With r²SCAN, we obtain for the (11-20) surface of PdAl4Si [R-3m] (6.3 Å film) a vacuum work function of 4.5 eV.
Calculations on the (010) face of CaMgPd [Pnma] (film thickness 8.6 Å) with r²SCAN yield a vacuum work function of 3.3 eV.
Calculations on the (110) face of Ta3WMo2 [P4/mmm] (film thickness 9.0 Å) with r²SCAN yield a vacuum work function of 4.7 eV.
Calculations on the (001) face of RuAl2 [I4/mmm] (film thickness 12.6 Å) with GGA-PBEsol yield a vacuum work function of 3.0 eV.
Calculations on the (110) face of BaAu2InSn [P4/nmm] (film thickness 4.9 Å) with r²SCAN yield a vacuum work function of 3.4 eV.
Calculations on the (10-10) surface of Be2Ru [P63/mmc] (7.5 Å film) with MS-PBEl yield a vacuum work function of 4.5 eV.
With r²SCAN, we obtain for the (010) surface of Mg8Au3Sn2 [Cmmm] (13.7 Å film) a vacuum work function of 4.5 eV.
With r²SCAN, we obtain for the (100) surface of SrNbIr [P4/nmm] (11.3 Å film) a vacuum work function of 3.2 eV.